crystal & symmetry & method & remark & result \\
\hline
NiF3 & C2/c & r2SCAN+U & - & largest atomic moment 1.00 μB; magnetisation 0.27 T; size of the spin polarisation at Fermi level 100 %; lead of parallel spins over the best other order 8 meV per magnetic atom \\
K$_2$RuNbO$_6$ (potassium ruthenium niobium oxide) & Imma & DFT-PBEsol & - & largest atomic moment 1.24 μB; magnetisation 0.00 T; lead of parallel spins over the best other order -95 meV per magnetic atom \\
LiFe2OF5 & Cm & PBE+U & - & largest atomic moment 3.73 μB; magnetisation 0.00 T; lead of parallel spins over the best other order -251 meV per magnetic atom \\
Ba$_2$FeOsO$_6$ (barium iron osmium oxide) & P6$_3$mc & DFT (r2SCAN) & - & largest atomic moment 3.69 μB; magnetisation 0.17 T; lead of parallel spins over the best other order 20 meV per magnetic atom \\
CsFe4As3P & Amm2 & DFT (r2SCAN) & - & largest atomic moment 2.75 μB; magnetisation 0.00 T; size of the spin polarisation at Fermi level 0.0 %; lead of parallel spins over the best other order -214 meV per magnetic atom \\
UNF$_2$ & Cmcm & r2SCAN+rVV10 & the magnetic order is undecided & largest atomic moment 0.97 μB; magnetisation 0.23 T; lead of parallel spins over the best other order 0.0 meV per magnetic atom \\
AgHg(SeO$_4$)$_2$ & P$\bar{1}$ & DFT (r2SCAN) & - & largest atomic moment 0.44 μB; magnetisation 0.00 T; lead of parallel spins over the best other order -55.1 meV per magnetic atom \\
Na$_6$Ni$_5$Mn$_6$O$_{21}$(O$_2$) & P1 & r2SCAN+U & - & largest atomic moment 2.62 μB; magnetisation 0.10 T; lead of parallel spins over the best other order -4 meV per magnetic atom \\